First-principles data

HISS predicts that ordered Ge₃.₅Si₃.₅C (space group Cm) has a calculated HOMO-LUMO energy gap ΔE_HL of 0.051 eV.

HSE06 predicts that a neutral P vacancy (site 2 of 2) in In4P3Sb (space group Pmm2) (32-atom cell) has a calculated HOMO-LUMO energy gap ΔE_HL of 0.000 eV.

BEEF-vdW gives In incorporated on the Sn sublattice in HgSnAs₂ (space group I4̄2d) (1 in 8) a calculated HOMO-LUMO energy gap ΔE_HL of 0.000 eV.

WC gives a neutral Ge vacancy (site 3 of 11) in Ge11Si (space group Pm) (48-atom cell) a calculated HOMO-LUMO energy gap ΔE_HL of 0.000 eV.